DFT results

HSE06+BSE predicts that CH4N2Se in Pmc21 (+3.6% shear strain between [100] and [001]) has a lowest direct exciton binding energy of 1.042 eV, an E_opt (first bright exciton) of 3.404 eV and a refractive index at λ = 589 nm from the Bethe–Salpeter equation of 2.049. HSE06+BSE gives thortveitite (Sc2Si2O7) (at 7.5 GPa) a lowest direct exciton binding energy of 1.138 eV, an E_opt (first bright exciton) of 6.081 eV and a refractive index at λ = 589 nm from the Bethe–Salpeter equation of 1.876. When Sc2Si2O7 (thortveitite, C2/m) at ambient pressure is measured, the refractive index is 1.793 (single crystal, at 589 nm, middle principal value). HSE06+BSE predicts that BaCF in C2/m, No. 12 (+4.5% shear strain between [100] and [010]) has a lowest direct exciton binding energy of 1.289 eV and a refractive index at λ = 589 nm from the Bethe–Salpeter equation of 1.830. G0W0+BSE predicts that C10H10Cl2HgN6O2 in P-1, No. 2 has a lowest direct exciton binding energy of 2.318 eV and a refractive index at λ = 589 nm from the Bethe–Salpeter equation of 1.782.